DFT results

According to PBEsol+DMFT, the (110) surface of MoFe4 (I4/m) (9.0 Å film) has a maximum long-time d-shell magnetic moment in the paramagnetic phase of 2.294 Bohr magnetons and a largest instantaneous d-shell magnetic moment of 2.625 Bohr magnetons.
According to PBEsol+DMFT, a (100)-oriented GaZnFe4 surface (C2/m) (d_slab = 7.0 Å) (remark: doubtful: the cells may differ in a second way, such as a distortion that only some of them made, so their differences needn't come from the stated change) has a maximum long-time d-shell magnetic moment in the paramagnetic phase of 1.294 Bohr magnetons and a largest instantaneous d-shell magnetic moment of 2.130 Bohr magnetons.
At the PBEsol+DMFT level, CoC4N6 (P4_2/mnm) shows a maximum long-time d-shell magnetic moment in the paramagnetic phase of 2.768 Bohr magnetons and a largest instantaneous d-shell magnetic moment of 2.822 Bohr magnetons.
According to PBEsol+DMFT, FeCoSi (P-62m) has a maximum long-time d-shell magnetic moment in the paramagnetic phase of 1.697 Bohr magnetons and a largest instantaneous d-shell magnetic moment of 2.215 Bohr magnetons.
According to PBEsol+DMFT, a (110)-oriented V3Se4 surface (C2/m) (d_slab = 16.0 Å) (remark: not the ground state) has a maximum long-time d-shell magnetic moment in the paramagnetic phase of 2.312 Bohr magnetons and a largest instantaneous d-shell magnetic moment of 2.691 Bohr magnetons.
At the PBEsol+DMFT level, Co5Cu2 (Immm) shows a maximum long-time d-shell magnetic moment in the paramagnetic phase of 1.000 Bohr magnetons, a largest instantaneous d-shell magnetic moment of 1.663 Bohr magnetons and a quasiparticle mass renormalisation of 2.705.
At the PBEsol+DMFT level, a (0001)-oriented Al4Cu2Fe surface (R-3m) (d_slab = 13.2 Å) shows a maximum long-time d-shell magnetic moment in the paramagnetic phase of 0.647 Bohr magnetons, a largest instantaneous d-shell magnetic moment of 1.716 Bohr magnetons and a quasiparticle mass renormalisation of 1.569.
According to PBEsol+DMFT, hcp Ni (P6_3/mmc) has a maximum long-time d-shell magnetic moment in the paramagnetic phase of 0.325 Bohr magnetons, a largest instantaneous d-shell magnetic moment of 1.040 Bohr magnetons and a quasiparticle mass renormalisation of 2.268.
According to PBEsol+DMFT, Ta_W in MoW4O12 (I4/mmm) (substituted fraction x = 1/8) has a maximum long-time d-shell magnetic moment in the paramagnetic phase of 1.419 Bohr magnetons and a largest instantaneous d-shell magnetic moment of 1.886 Bohr magnetons.
According to PBEsol+DMFT, Ti2Ta2Co (I4/mmm) has a maximum long-time d-shell magnetic moment in the paramagnetic phase of 0.274 Bohr magnetons and a largest instantaneous d-shell magnetic moment of 1.625 Bohr magnetons.
According to PBEsol+DMFT, the (0001) surface of TaCo3 (P63/mmc) (8.2 Å film) has a maximum long-time d-shell magnetic moment in the paramagnetic phase of 0.550 Bohr magnetons, a largest instantaneous d-shell magnetic moment of 1.522 Bohr magnetons and a quasiparticle mass renormalisation of 1.731.
According to PBEsol+DMFT, Co3Fe2Ge (P-3m1) has a maximum long-time d-shell magnetic moment in the paramagnetic phase of 2.499 Bohr magnetons and a largest instantaneous d-shell magnetic moment of 2.725 Bohr magnetons.